Simulation summary

Calculations on Cu3Zr2TiN6 (copper zirconium titanium nitride) (C2/m) with r2SCAN yield a density of states within about 0.4 eV of the Fermi energy of 0.609 states/eV per atom.
Calculations on alpha-krypton difluoride (I4/mmm) (at 6 GPa) with r²SCAN+D3(BJ) yield a minimum optical phonon frequency ω_min at the Γ point (imaginary modes negative) of 210.2 cm^-1.
Calculations on Sn4SSeTe2 (R-3m) with PET-MAD-S 1.6 (machine-learned potential) (remark: without LO-TO splitting) yield a maximum zone-center phonon frequency (no LO-TO splitting) of 191 cm^-1.
Calculations on AlRhF6 (R-3) (-1.5% uniaxial strain along [1-100]) with r2SCAN yield a minimum optical phonon frequency ω_min at the Γ point (imaginary modes negative) of 173.9 cm^-1, a relative permittivity εr (electronic contribution, averaged over directions) of 2.701 and a long-wavelength refractive index n∞ averaged over polarisation directions of 1.644.
Calculations on K2ZnPbO4 (potassium zinc lead oxide) (P2/m) with HISS+SOC yield a minimum optical phonon frequency ω_min at the Γ point (imaginary modes negative) of 85.95 cm^-1.
With HSE06, we obtain for Pt2AuZn3 intermetallic (P4/mmm) a c33 of 167.4 GPa, a c44 of 57.42 GPa, a ν_VRH of 0.367, an isotropic aggregate VP of 3.845 km s⁻¹, a speed of sound (shear waves, polycrystal) of 1.762 km s⁻¹ and a Debye temperature (elastic) of 240.5 K.
With PET-OMat-S (machine-learned potential), we obtain for Fe3CoSn8 intermetallic (P422) (remark: not the ground state) a bulk modulus B0 of 75 GPa.
With BEEF-vdW, we obtain for SrIr2In2 intermetallic (I4/mmm) a minimum optical phonon frequency ω_min at the Γ point (imaginary modes negative) of 73.69 cm^-1.
With HSE06, we obtain for LaIn intermetallic (Cmcm) a calculated band gap Eg of 0.00 eV.
With HSE06, we obtain for NbTiMo4 intermetallic (Cmm2) a calculated band gap Eg of 0.00 eV.
With r2SCAN, we obtain for Cs4ZnP2 (cesium zinc phosphide) (R-3m) (-0.8% equibiaxial strain in (0001)) a volume of 42.6 Å³ per atom.
With HSE06, we obtain for VTiSi (P4/nmm) (on the lattice of ZrTiSi) a density of states within about 0.2 eV of the Fermi energy of 0.777 states/eV per atom.
With vdW-DF2, we obtain for V2AgPd5 intermetallic (I4/mmm) (remark: not the ground state) a total magnetic moment per atom of 0.47 Bohr magnetons per atom.
With MS1, we obtain for Sn2Ge3Se2TeS2 (Cm) (remark: doubtful: it includes the strain energy of another functional's geometry) an alloy formation enthalpy from the Cm parent compounds Sn2Ge3Se2Te3 and Sn2Ge3Se2S3 of 4.284 meV/atom.
Calculations on MgPbSe2 (magnesium lead selenide) (Pmn2_1) with LAK yield a hole eff. mass (directional harmonic avg.) of 0.585 m_e.
Calculations on niobium tetratelluride (P4/mcc) with PBEsol yield a minimum optical phonon frequency ω_min at the Γ point (imaginary modes negative) of 44.04 cm^-1.